DFT-PBEsol run on cubic perovskite BaMoO3, Cr_Mo, 1/8 substitution (remark: doubtful) finished: total magnetization of the cell = 3.125 μB
DFT (LDA) run on Al7P6As (R3m, No. 160), V_P× (site 5 of 6), 56 atoms/cell (remark: doubtful: the moment doesn't fit the electron count, so bands are partly filled on this k-mesh) finished: total magnetization of the cell = 0.556 μB, maximum local spin moment = 0.121 μB
DFT-HSE06 run on CaIn2TiO6 (R3, No. 146), Hg_In (site 2 of 2), 1/14 substitution finished: total magnetization of the cell = 1 μB, maximum local spin moment = 0.188 μB
DFT-r2SCAN run on BaPbF6 (R-3m, No. 166), O_F, doped with 8.33% oxygen finished: total magnetization of the cell = 1 μB, maximum local spin moment = 0.910 μB
MS2 run on KCdSbCl6 (P312, No. 149), H_i×, 27 atoms/cell finished: total magnetization of the cell = 1 μB, maximum local spin moment = 0.377 μB
DD-RSH-CAM run on YCuSe2 (P3m1, No. 156), H_i×, 36 atoms/cell finished: total magnetization of the cell = 1 μB, maximum local spin moment = 0.535 μB
SCAN0 run on K2H6CoP2O8 (C2/m, No. 12), V_H× (next to 1 O), 38 atoms/cell finished: total magnetization of the cell = 7 μB, maximum local spin moment = 3.264 μB
LDA+U run on half-Heusler VRuSb (F-43m, No. 216), Ir_Ru, 1/8 substitution finished: total magnetization of the cell = 1 μB, maximum local spin moment = 0.336 μB